{"compound": "gas-phase DEA reaction TiHF2 + e⁻ → TiF2⁻ + H", "method": "PBE0-D3(BJ)//ωB97X-D3(BJ)", "remark": "not checked against measurements", "thermodynamic threshold (T = 0 K) [eV]": 1.81}
{"compound": "gas-phase ion-pair formation e⁻ + Hf(OMe)4(AsH3) → Hf(OMe)4⁻ + AsH3⁺ + e⁻", "method": "PBE0-D3(BJ)//ωB97X-D3(BJ)", "remark": "not checked against measurements", "thermodynamic threshold (T = 0 K) [eV]": 10.48}
{"compound": "gas-phase dissociative ionization e⁻ + Hf(MeCp)(NMe2)2 → Hf(NMe2)2 + MeCp⁺ + 2 e⁻", "method": "ωB97M-V//ωB97X-D3(BJ)", "remark": "not checked against measurements; a ground state's spin is unsure", "thermodynamic threshold (T = 0 K) [eV]": 12.12}
{"compound": "gas-phase DEA pathway of W(CO)3(NH3) with W(CO)2(NH3)⁻ as the ionic fragment and CO as the neutral fragment", "method": "PBE0-D3(BJ)//ωB97X-D3(BJ)", "remark": "not checked against measurements", "thermodynamic threshold (T = 0 K) [eV]": 2.25}
{"compound": "the gas-phase dissociative electron attachment e⁻ + SiF2ClBr → SiF2Br⁻ + Cl", "method": "CCSD(T)//ωB97X-D3(BJ)", "remark": "not checked against measurements", "thermodynamic threshold (T = 0 K) [eV]": 2.12}
{"compound": "gas-phase dissociative ionization e⁻ + ZrCpH2 → ZrH2⁺ + Cp + 2 e⁻", "method": "ωB97M-V//ωB97X-D3(BJ)", "remark": "not checked against measurements", "thermodynamic threshold (T = 0 K) [eV]": 11.58}
{"compound": "the gas-phase dissociative ionization e⁻ + TeCl(OiPr) → Te(OiPr)⁺ + Cl + 2 e⁻", "method": "ωB97M-V//ωB97X-D3(BJ)", "remark": "not checked against measurements", "thermodynamic threshold (T = 0 K) [eV]": 10.79}
{"compound": "gas-phase dissociative electron attachment e⁻ + InMe2(iBu) → InMe(iBu) + CH3⁻", "method": "PBE0-D3(BJ)//ωB97X-D3(BJ)", "remark": "not checked against measurements", "thermodynamic threshold (T = 0 K) [eV]": 2.68}
{"compound": "gas-phase DEA reaction CH2F2 + e⁻ → CH2F⁻ + F", "method": "PBE0-D3(BJ)//ωB97X-D3(BJ)", "remark": "not checked against measurements", "thermodynamic threshold (T = 0 K) [eV]": 4.96}
{"compound": "electron-induced heterolytic cleavage SiHBrI → SiHBr⁺ + I⁻ in the gas phase", "method": "PBE0-D3(BJ)//ωB97X-D3(BJ)", "remark": "not checked against measurements", "thermodynamic threshold (T = 0 K) [eV]": 8.04}
{"compound": "dissociative (e,2e) ionization of gas-phase Ir(C2H4)(CO) to CO⁺ and neutral Ir(C2H4)", "method": "r2SCAN-D4//ωB97X-D3(BJ)", "remark": "not checked against measurements", "thermodynamic threshold (T = 0 K) [eV]": 16.54}
{"compound": "Ni⁻ formation from gaseous Ni(C2H4) by electron attachment with loss of neutral C2H4", "method": "B2GP-PLYP-D3(BJ)//ωB97X-D3(BJ)", "remark": "not checked against measurements", "thermodynamic threshold (T = 0 K) [eV]": 0.98}